O1 Pb1 (Pnma), isolated sheet, 4 monolayers
functional: vdW-DF
electron affinity: 2.47 eV

B2 Ni1 Ti2 (P4/mbm), Cu replacing Ni, sublattice concentration 1/8
functional: r2SCAN meta-GGA
substitution energy: 0.89 eV

Ba1 O4 W1 (C2/c), Pd replacing W, sublattice concentration 1/4
functional: r2SCAN meta-GGA
theoretical widest gap near the Fermi level: 2.928 eV
theoretical gap between filled and empty levels: 1.148 eV

Cl4 Mo1 O1 Tl1 (C2), isolated sheet, 1-layer
functional: MS-PBEl
largest spin moment on one atom: 0.829 μB

C3 N1 (Cmmm), neutral antisite C on the N sublattice, 32-atom simulation cell
functional: HSE06+D3(BJ)
remark: doubtful: differences from other cells or methods may come from unequal k-meshes, smearings or other settings
largest spin moment on one atom: 0.000 μB

Ag8 Cu1 In5 (P3m1), Pt replacing Ag (site 2 of 8), Pt doping level: 4.17%
functional: r2SCAN meta-GGA
remark: doubtful: the cells may differ in a second way, such as a distortion that only some of them made, so their differences needn't come from the stated change
density of states within about 0.4 eV of the Fermi level: 0.290 states/eV per atom

Cu2 Mg1 O4 (Imma), neutral vacancy on the Mg sublattice, 28-site supercell, all Δμ = 0 relative to the elemental phases
functional: r2SCAN meta-GGA
formation energy: 8.17 eV

Al3 As4 In3 Sb2 (C222), neutral vacancy on the Sb sublattice, 24-site supercell, all Δμ = 0 relative to the elemental phases
functional: HSE06 hybrid DFT
remark: doubtful: it includes the strain energy of another functional's geometry
formation energy: 3.01 eV

La2 Pt4 Si3 Sn1 (C222), Ga replacing Si (5-fold site), sublattice concentration 1/9
functional: r2SCAN meta-GGA
density of states within about 0.4 eV of the Fermi level: 0.448 states/eV per atom

Ge3 Pt4 Ta1 Y2 (C222), Bi replacing Ge (5-fold site), sublattice concentration 1/9
functional: PET-OMat-S (machine-learned potential)
substitution energy: 1.62 eV

(001) F2 H1 Na1 surface (Pnnm), film 5.2 angstroms in thickness
functional: SCAN+rVV10
remark: doubtful: it includes the strain energy of another functional's geometry
surface energy: 0.43 J/m2

(11-20) Pb1 Sn1 Te2 surface (R3m), film 4.4 angstroms in thickness
functional: r2SCAN meta-GGA
ionization potential: 4.97 eV

Cl1 H2 La1 (R-3m)
functional: r2SCAN+D3(BJ)
theoretical band gap: 2.63 eV

Ga5P2As2Sb (C2), (100) surface, 17.9 Å film
functional: PBEsol+D3(BJ)
theoretical smallest direct gap: 1.123 eV

Bi1 Cs1 F6 Hg1 (P312), neutral native F interstitial, 27-atom simulation cell
functional: r2SCAN meta-GGA
net spin moment of the cell: 1 μB
largest spin moment on one atom: 0.171 μB

C2 Hf3 N3 Zr2 (C2/m)
functional: HSE06 hybrid DFT
density of states within about 0.4 eV of the Fermi level: 0.188 states/eV per atom